crystal; symmetry; system; theory; electron affinity [eV]
Si2N2O (disilicon dinitride oxide); -; (110) surface slab, about 14 Å thick, with Sb for the outermost N; revPBE+D3; 4.1
Cd3MgZn2O6; P31m; (10-10) surface, 5.1 Å film; r2SCAN+D4; 4.3
(110)-oriented half-Heusler NiScSb surface; F-43m, #216; 4.3 Å film; GGA-PBEsol; 3.5
(10-11)-oriented Y2TeO6 surface; R-3, #148; 14.7 Å film; GGA-PBEsol; 3.1